CsCl-type AgF | PBE0 | calculated Eg 2.10 eV [experiment: AgF (Fm-3m): band gap 2.8 eV]
LiBeAs (P4/nmm) | DFT-r2SCAN | calculated Eg 1.43 eV
ZrSnO4 (P2/c) | QSGW | calculated Eg 6.97 eV
Sn2Sc2Sr2O (I4/mmm) | DFT-r2SCAN | calculated Eg 0.00 eV